{"formula": "(110) orthorhombic Sc2Ta2GaAs surface", "sg": "F222, no. 22", "case": "film 4.5 angstroms in thickness", "xc": "r2SCAN+D3(BJ)", "remark": "doubtful: the average over energy may be far from the value at the Fermi level itself, and can even change the other way", "density of electronic states g(E) within roughly 0.2 eV on either side of the Fermi level [states/eV per atom]": 0.742}
{"formula": "orthorhombic Fe2CoNi", "sg": "Pmmm, no. 47", "xc": "PBEsol", "density of electronic states g(E) within roughly 0.2 eV on either side of the Fermi level [states/eV per atom]": 1.005, "average v_F [10⁵ m/s]": 2.928, "spin polarization near E_F [%]": -66.89, "largest single-site spin moment (m_max) [μB]": 2.614}
{"formula": "trigonal NiAgCu2", "sg": "P-3m1, no. 164", "xc": "LDA", "density of electronic states g(E) within roughly 0.2 eV on either side of the Fermi level [states/eV per atom]": 0.579, "average v_F [10⁵ m/s]": 5.073}
{"formula": "(100) tetragonal LaCu2Ge2 surface", "sg": "I4/mmm, no. 139", "case": "film 8.5 angstroms in thickness", "xc": "r2SCAN+rVV10", "density of electronic states g(E) within roughly 0.2 eV on either side of the Fermi level [states/eV per atom]": 0.480}
{"formula": "HfVO4", "case": "(010) slab, thickness ≈ 13 Å, indexed as {110} in the underlying tetragonal cell", "xc": "r2SCAN", "density of electronic states g(E) within roughly 0.2 eV on either side of the Fermi level [states/eV per atom]": 0.172, "spin polarization near E_F [%]": 100, "largest single-site spin moment (m_max) [μB]": 0.903}
{"formula": "(11-20) rhombohedral SbAs surface", "sg": "R3m, no. 160", "case": "film 8.1 angstroms in thickness", "xc": "PBE", "remark": "doubtful", "density of electronic states g(E) within roughly 0.2 eV on either side of the Fermi level [states/eV per atom]": 0.096}
{"formula": "(110) tetragonal CoAgAl2 surface", "sg": "P4/mmm, no. 123", "case": "film 4.0 angstroms in thickness", "xc": "PBEsol", "density of electronic states g(E) within roughly 0.2 eV on either side of the Fermi level [states/eV per atom]": 0.693, "spin polarization near E_F [%]": -11.58, "largest single-site spin moment (m_max) [μB]": 0.519}
{"formula": "LaCo2GeSi", "sg": "I4mm", "xc": "PBEsol", "density of electronic states g(E) within roughly 0.2 eV on either side of the Fermi level [states/eV per atom]": 0.831}
{"formula": "(11-20) trigonal Si2CGe surface", "sg": "P3m1, no. 156", "case": "film 3.4 angstroms in thickness", "xc": "PBE", "density of electronic states g(E) within roughly 0.2 eV on either side of the Fermi level [states/eV per atom]": 0.109}
{"formula": "Mo2Ni3P", "sg": "P63/mmc", "case": "(10-10) surface, 4.1 Å film", "xc": "LDA", "density of electronic states g(E) within roughly 0.2 eV on either side of the Fermi level [states/eV per atom]": 1.238}
{"formula": "Au", "sg": "Im-3m", "case": "(111) surface, 8.4 Å film", "xc": "PBE", "density of electronic states g(E) within roughly 0.2 eV on either side of the Fermi level [states/eV per atom]": 0.330}
{"formula": "trigonal AuCuSb2", "sg": "P-3m1, no. 164", "xc": "PBE+SOC", "density of electronic states g(E) within roughly 0.2 eV on either side of the Fermi level [states/eV per atom]": 0.426, "average v_F [10⁵ m/s]": 7.394}